* bare monoclinic ZrO2(-111), surface O atom (bonded to 3 Zr, and to Zr of the adsorbate; 0.5 Å below the adsorbate-free surface's top heavy atom; one of 2 alike) beside reacted Zr(NMe2)4 (split into C6H18N3Zr (on O and Zr) and C2H6N (on Zr)), coverage 0.75 per nm²: r²SCAN on r²SCAN+rVV10 geometries (remark: other products may be lower) Bader charge of O (ground state) -1.36 e, Bader charge of O (with the core hole, counting its charge) -0.84 e
* SnO₂ glass, reaction Sn-O + HF → Sn-F + H-O of one molecule with one Sn-O bond, product, from one representative scissile bond (2.02 Å) with the attacked Sn centre bound to 6 O and the leaving-group O bound to 3 Sn at 123° and 139° to the scissile bond: r²SCAN+rVV10 (remark: a learned potential made the glass; other bonds change too; the molecule splits at another bond first; the attacked bond doesn't fully break) Bader charge of the attacked Sn 2.57 e, Bader charge of the leaving O -1.28 e, Bader charge of the molecule's F -0.80 e, Bader charge of the transferred H 0.65 e
* one Ir atom on free-standing monolayer GaSe with one Se vacancy in the upper face, where it lands from below: r²SCAN+rVV10 Bader charge of Ir 0.12 e, Hirshfeld moment of Ir 1.41 μB, net spin moment 1 μB, shortest Ir-Se distance 2.47 Å
* clean (111) surface of copper, C atom (bonded to 3 H and O; one of 3 alike) of intact adsorbed Si(nPr)(OMe)3, θ = 0.67 nm⁻²: PBEsol ΔSCF on r²SCAN+rVV10 geometries (remark: its lab check passed, but had no case like this) core-level C 1s binding energy (from the Fermi level, calibrated to one measured line) 286.38 eV
* bare molybdenum(110), MoO2Cl2 adsorbed on a full inhibitor layer of chlorotrimethylsilane (bound by SiMe3Cl → SiC3H9* + Cl*; 2.0 per nm²), in-plane cell area 1.54 nm²: transition-state theory on r²SCAN+rVV10 (remark: not checked against measurements; the inhibitors move aside, over an unknown barrier; with estimated vibrations) Arrhenius activation energy of molecular desorption (400 °C) 4.04 eV, log10 of the prefactor of molecular desorption in s⁻¹ (400 °C) 18.2, log10 of the rate constant of molecular desorption in s⁻¹ (250 °C) -20.8, log10 of the rate constant of molecular desorption in s⁻¹ (400 °C) -12.1, log10 of the rate constant of molecular desorption in s⁻¹ (550 °C) -6.6
* SiFI₃ on the mixed silicon/titanium-terminated Ti₅Si₃ (0001) surface: rev-vdW-DF2 (remark: some starts fell apart, so it may be short-lived) zero-point energy change on adsorption -0.02 eV, net Bader charge on the adsorbate -0.55 e, work function change on adsorption (one adsorbate per 1.44 nm²) 0.01 eV, highest harmonic wavenumber of the adsorbate 795 cm-1
* gas-phase reaction InMe2(NiPr2) → InHMe2 + iPrN=CMe2: r²SCAN-D4//PBE0-D3(BJ) (remark: not checked against measurements) activation enthalpy at 298 K (one step) 102.4 kJ/mol
* the gas-phase reaction Ni(dmap)2 → Ni(dmap)(CH3) + CH3N(CH3)CH2CHO, dmap: 1-dimethylamino-2-propoxide: ωB97M-V//PBE0-D3(BJ) (remark: not checked against measurements; unsure, as CCSD(T) disagrees; a ground state's spin is unsure) reaction enthalpy at 298 K 236.2 kJ/mol
* outward O diffusion at Ru(0001), oxygen at 1.7 atoms per nm², moving from its lowest energy minimum at depths of 2.15 to 4.3 Å to its lowest at depths up to 2.15 Å: RPBE on rescaled rev-vdW-DF2 geometries overall barrier (without zero-point energy) 1.87 eV
* gaseous Ni(C2H4), name: (ethylene)nickel: ωB97M-V//ωB97X-D3(BJ) (remark: not checked against measurements; unsure, as CCSD(T) disagrees) vertical ionization energy 6.67 eV, adiabatic ionization energy 6.42 eV
* reaction AlH(iPr-amd)* → AlH* + iPr-amd* on Al/Ni-terminated NiAl(110), iPr-amd: N,N'-diisopropylacetamidinate: optB88-vdW//rev-vdW-DF2 (remark: the same calculation in rev-vdW-DF2 missed its lab check; the saddle has no imaginary mode on a rigid slab) activation barrier from the adsorbed reactant 1.78 eV
* O-deficient, Ca-doped monoclinic ZrO₂ (P21/c), 9.38% of cation sites holding Ca and 4.69% of O sites empty for charge neutrality, σ = 0, single SQS configuration, Zr₂₉Ca₃O₆₁: r²SCAN+rVV10 (remark: not checked against measurements; the polar phase is strongly distorted) energy relative to the polar Pca21 phase -21.8 meV per formula unit